DFT results

[r2SCAN on HSE06 geometries] C (space group Fd-3m), Al on C's site next to B on C's site, charge +1, spin 1/2, about Cs symmetry, nucleus: C with 3 C at 1.50 Å and 1 Al at 1.84 Å, with the most spin (remark: probably depends on the cell's size; in a test radical the isotropic part was over 25% off the all-electron value): isotropic ¹³C hyperfine coupling constant = 29.4 MHz, ¹³C anisotropic hyperfine parameter b (A∥ = a + 2b) = 22.4 MHz